crystal	case	method	remark	result
low-density amorphous InGaZnO4 (5.53 g/cm³)	H atom (neighbours Ga at 1.61 Å (which has 3 O), In at 1.96 Å (4 O); nearest O at 2.59 and 2.63 Å) at an O vacancy holding one H (charge 0; as H on metal; the missing O was bonded to 1 In and 2 Ga; nearest metals Ga at 1.6 Å, In at 2.1 Å, Ga at 2.4 Å, In at 3.5 Å and Zn at 3.5 Å)	LAK on r2SCAN geometries	not checked against measurements; a learned potential made the glass; this form is never the stable one in HSE06	isotropic part of the ¹H hyperfine tensor 4.4 MHz; ¹H hyperfine coupling tensor principal component (smallest in magnitude) 3.0 MHz; principal hyperfine parameter A_ii of ¹H (second largest in magnitude) 3.8 MHz; ¹H HFCC (largest-magnitude principal component) 6.3 MHz
amorphous Ga-Zn oxide (Ga:Zn = 1:1)	H atom (neighbours Ga at 1.57 Å (which has 3 O); nearest O at 2.78 and 2.79 Å) at an O vacancy holding one H (charge 0; as H on metal; the missing O was bonded to 1 Ga and 3 Zn; nearest metals Ga at 1.9 Å, Zn at 2.4 Å, Zn at 2.6 Å, Ga at 2.8 Å and Zn at 2.9 Å)	HSE06 on r2SCAN geometries	not checked against measurements; a learned potential made the glass; this form is never the stable one in HSE06	isotropic part of the ¹H hyperfine tensor 8.7 MHz; ¹H hyperfine coupling tensor principal component (smallest in magnitude) 5.9 MHz; principal hyperfine parameter A_ii of ¹H (second largest in magnitude) 6.0 MHz; ¹H HFCC (largest-magnitude principal component) 14.2 MHz
non-crystalline Ga-Zn oxide of metal composition Ga:Zn = 5:1	H atom (neighbours Zn at 1.86 Å (which has 4 O), Ga at 1.94 Å (4 O), Ga at 2.19 Å (4 O); nearest O at 2.13 and 2.16 Å) with the most spin in its sphere at interstitial H (charge 0; as H on metal; nearest metals Zn at 1.9 Å, Ga at 1.9 Å, Ga at 2.2 Å, Ga at 2.9 Å and Zn at 2.9 Å)	LAK on r2SCAN geometries	a learned potential made the glass; this form is never the stable one in HSE06	isotropic part of the ¹H hyperfine tensor 1071 MHz; ¹H hyperfine coupling tensor principal component (smallest in magnitude) 1065 MHz; principal hyperfine parameter A_ii of ¹H (second largest in magnitude) 1069 MHz; ¹H HFCC (largest-magnitude principal component) 1078 MHz
non-crystalline Ga-Zn oxide of metal composition Ga:Zn = 2:1	H atom (neighbours Ga at 1.65 Å (which has 4 O), Ga at 1.79 Å (4 O); nearest O at 2.47 and 2.49 Å) at an O vacancy holding one H (charge 0; as H on metal; the missing O was bonded to 3 Ga; nearest metals Ga at 1.7 Å, Ga at 1.7 Å, Ga at 2.0 Å, Ga at 3.3 Å and Zn at 3.4 Å)	HSE06 on r2SCAN geometries	not checked against measurements; a learned potential made the glass; this form is never the stable one in HSE06	isotropic part of the ¹H hyperfine tensor 124 MHz; ¹H hyperfine coupling tensor principal component (smallest in magnitude) 115 MHz; principal hyperfine parameter A_ii of ¹H (second largest in magnitude) 119 MHz; ¹H HFCC (largest-magnitude principal component) 137 MHz
amorphous Ga2O3	H atom (neighbours Ga at 1.75 Å (which has 4 O), Ga at 1.78 Å (4 O); nearest O at 2.38 and 2.69 Å) at an O vacancy holding one H (charge 0; as H on metal; the missing O was bonded to 3 Ga; nearest metals Ga at 1.9 Å, Ga at 2.0 Å, Ga at 3.0 Å, Ga at 3.0 Å and Ga at 3.0 Å)	LAK on r2SCAN geometries	not checked against measurements; a learned potential made the glass; this form is never the stable one in HSE06	isotropic part of the ¹H hyperfine tensor 13.7 MHz; ¹H hyperfine coupling tensor principal component (smallest in magnitude) 10.9 MHz; principal hyperfine parameter A_ii of ¹H (second largest in magnitude) 11.4 MHz; ¹H HFCC (largest-magnitude principal component) 18.9 MHz
amorphous mixed oxide of indium, gallium and zinc in the atomic proportions 1:1:2	H that isn't a hydroxyl's at an O vacancy holding one H (charge 0; with one electron trapped on metals)	LAK on r2SCAN geometries	not checked against measurements; a learned potential made the glass; such forms are almost never the stable ones; most sites may ionize in a larger cell	average isotropic ¹H HFCC for 12 sites 27 MHz; minimum isotropic ¹H hyperfine coupling constant over 12 sites 4 MHz; highest ¹H isotropic hyperfine coupling A_iso among 12 sites 107 MHz; standard deviation (1σ) of the ¹H isotropic hyperfine coupling constant over 12 sites 30 MHz
non-crystalline In-Ga oxide of metal composition In:Ga = 1:5	H atom (neighbours Ga at 1.64 Å (which has 4 O), Ga at 1.83 Å (4 O); nearest O at 2.41 and 2.60 Å) at an O vacancy holding one H (charge 0; as H on metal; the missing O was bonded to 3 Ga; nearest metals Ga at 1.7 Å, Ga at 1.9 Å, Ga at 2.2 Å, In at 3.1 Å and Ga at 3.4 Å)	r2SCAN	not checked against measurements; a learned potential made the glass; this form is never the stable one in HSE06	isotropic part of the ¹H hyperfine tensor 13.1 MHz; ¹H hyperfine coupling tensor principal component (smallest in magnitude) 11.4 MHz; principal hyperfine parameter A_ii of ¹H (second largest in magnitude) 12.2 MHz; ¹H HFCC (largest-magnitude principal component) 15.8 MHz
amorphous In-Ga-Zn oxide (In:Ga:Zn = 1:3:2)	H atom (neighbours Ga at 1.68 Å (which has 3 O), Ga at 1.74 Å (3 O); nearest O at 2.66 and 2.72 Å) at an O vacancy holding one H (charge 0; as H on metal; the missing O was bonded to 3 Ga; nearest metals Ga at 1.9 Å, Ga at 1.9 Å, Ga at 2.0 Å, Ga at 3.3 Å and Ga at 3.3 Å)	r2SCAN	not checked against measurements; a learned potential made the glass; it may ionize in a larger cell; this form is never the stable one in HSE06	isotropic part of the ¹H hyperfine tensor 31.4 MHz; ¹H hyperfine coupling tensor principal component (smallest in magnitude) 19.2 MHz; principal hyperfine parameter A_ii of ¹H (second largest in magnitude) 21.5 MHz; ¹H HFCC (largest-magnitude principal component) 53.6 MHz